DFT results

According to HSE, CsTlNpSe$_{3}$ (space group #11) has a calculated smallest direct band-gap energy E$_{g}$,dir of 1.91 eV.
According to HSE, UO2(O2)·4H2O (space group C2/c) has a calculated smallest direct band-gap energy E$_{g}$,dir of 4.23 eV, a calculated E$_{g}$^SOC of 4.02 eV and a calculated lowest direct bandgap including spin-orbit interaction of 4.02 eV.
At the HSE level, Pr$_{2}$OSe$_{2}$ (space group #14) (remark: 4f levels left out) shows a calculated smallest direct band-gap energy E$_{g}$,dir of 2.95 eV.
According to HSE, C$_{16}$H$_{22}$N$_{2}$O$_{5}$ (space group #1) has a calculated smallest direct band-gap energy E$_{g}$,dir of 4.22 eV and a calculated E$_{g}$^SOC of 4.15 eV.
According to HSE, NbHTeSe (space group #160) has a calculated smallest direct band-gap energy E$_{g}$,dir of 2.16 eV, a calculated E$_{g}$^SOC of 1.50 eV and a calculated lowest direct bandgap including spin-orbit interaction of 2.07 eV.
At the HSE level, KPO3NH3 (space group P21/c) shows a calculated smallest direct band-gap energy E$_{g}$,dir of 6.56 eV and a calculated E$_{g}$^SOC of 6.52 eV.
At the HSE level, RbZnIF$_{2}$ (space group #63) shows a calculated smallest direct band-gap energy E$_{g}$,dir of 4.36 eV, a calculated E$_{g}$^SOC of 4.08 eV and a calculated lowest direct bandgap including spin-orbit interaction of 4.08 eV.
According to HSE, NH$_{4}$Al(BH$_{4}$)$_{4}$ (space group #70) has a calculated smallest direct band-gap energy E$_{g}$,dir of 8.13 eV and a calculated E$_{g}$^SOC of 8.00 eV.
At the HSE level, Rb$_{2}$Sn$_{2}$SbAs (space group #156) shows a calculated smallest direct band-gap energy E$_{g}$,dir of 0.58 eV, a calculated E$_{g}$^SOC of 0.40 eV and a calculated lowest direct bandgap including spin-orbit interaction of 0.46 eV.
At the r2SCAN+rVV10 level, VP$_{2}$O$_{4}$Cl$_{7}$ (space group #2) shows a calculated smallest direct band-gap energy E$_{g}$,dir of 2.14 eV.
According to HSE, BiCuSe2 (space group Pnma) has a calculated smallest direct band-gap energy E$_{g}$,dir of 1.22 eV, a calculated E$_{g}$^SOC of 0.76 eV and a calculated lowest direct bandgap including spin-orbit interaction of 0.91 eV.
According to r²SCAN, PdO$_{2}$ (space group #58) has a calculated smallest direct band-gap energy E$_{g}$,dir of 0.86 eV.
At the r2SCAN+rVV10 level, K3Ce2NpSe6 (space group C2/m) shows a calculated smallest direct band-gap energy E$_{g}$,dir of 0.87 eV and a calculated E$_{g}$^SOC of 0.79 eV.
According to HSE, TlBeGaBr4 (space group P21/m) has a calculated smallest direct band-gap energy E$_{g}$,dir of 3.80 eV, a calculated E$_{g}$^SOC of 3.53 eV and a calculated lowest direct bandgap including spin-orbit interaction of 3.65 eV.
According to HSE, RbIO$_{2}$Cl$_{2}$ (space group #63) has a calculated smallest direct band-gap energy E$_{g}$,dir of 4.51 eV, a calculated E$_{g}$^SOC of 4.46 eV and a calculated lowest direct bandgap including spin-orbit interaction of 4.46 eV.
According to HSE, Rb$_{2}$CdAsH (space group #11) has a calculated smallest direct band-gap energy E$_{g}$,dir of 2.17 eV and a calculated E$_{g}$^SOC of 2.08 eV.
According to HSE, La$_{2}$Pa$_{2}$O$_{7}$ (space group #227) has a calculated smallest direct band-gap energy E$_{g}$,dir of 1.04 eV, a calculated E$_{g}$^SOC of 0.81 eV and a calculated lowest direct bandgap including spin-orbit interaction of 0.81 eV.
At the HSE level, Rb$_{2}$LiFeMo$_{3}$O$_{12}$ (space group #62) shows a calculated smallest direct band-gap energy E$_{g}$,dir of 4.00 eV.
At the r2SCAN+rVV10 level, C$_{16}$H$_{12}$Cl$_{4}$N$_{2}$ (space group #14) shows a calculated smallest direct band-gap energy E$_{g}$,dir of 3.13 eV.
At the HSE level, C7H8ClNO2 (space group P21/c) shows a calculated smallest direct band-gap energy E$_{g}$,dir of 4.54 eV and a calculated E$_{g}$^SOC of 4.47 eV.
At the HSE level, La$_{2}$Ce$_{2}$O$_{5}$Se$_{2}$ (space group #139) shows a calculated smallest direct band-gap energy E$_{g}$,dir of 1.64 eV, a calculated E$_{g}$^SOC of 1.40 eV and a calculated lowest direct bandgap including spin-orbit interaction of 1.40 eV.
At the r²SCAN level, MgCr$_{3}$VS$_{8}$ (space group #160) shows a calculated smallest direct band-gap energy E$_{g}$,dir of 0.80 eV.
At the r2SCAN+U level, CuFe$_{2}$H$_{2}$As$_{2}$O$_{10}$ (space group #2) shows a calculated smallest direct band-gap energy E$_{g}$,dir of 2.28 eV.
At the HSE level, InUCl$_{5}$ (space group #15) shows a calculated smallest direct band-gap energy E$_{g}$,dir of 2.95 eV.
At the HSE level, C$_{3}$H$_{6}$Cl$_{4}$CuN$_{2}$O (space group #14) shows a calculated smallest direct band-gap energy E$_{g}$,dir of 3.12 eV.
According to HSE, lepidocrocite (FeO$_{2}$H) (space group #63) has a calculated smallest direct band-gap energy E$_{g}$,dir of 3.25 eV.
At the HSE level, NH4B6PO10(OH)4·H2O (space group P-1) shows a calculated smallest direct band-gap energy E$_{g}$,dir of 7.91 eV and a calculated E$_{g}$^SOC of 7.91 eV.
According to HSE, SiBPN$_{4}$ (space group #146) has a calculated smallest direct band-gap energy E$_{g}$,dir of 6.08 eV and a calculated E$_{g}$^SOC of 5.63 eV.
According to r2SCAN+rVV10, Cs$_{4}$SrCl$_{6}$ (space group #167) has a calculated smallest direct band-gap energy E$_{g}$,dir of 5.59 eV.
At the HSE level, Na3Ca2YbBiSb2 (space group Amm2) shows a calculated smallest direct band-gap energy E$_{g}$,dir of 1.10 eV, a calculated E$_{g}$^SOC of 0.79 eV and a calculated lowest direct bandgap including spin-orbit interaction of 0.79 eV.
At the HSE level, K$_{2}$MgB$_{4}$N$_{4}$H$_{20}$ (space group #88) shows a calculated smallest direct band-gap energy E$_{g}$,dir of 6.40 eV and a calculated E$_{g}$^SOC of 6.32 eV.
At the HSE level, PbMn$_{2}$O$_{6}$ (space group #162) shows a calculated smallest direct band-gap energy E$_{g}$,dir of 2.39 eV and a calculated E$_{g}$^SOC of 2.23 eV.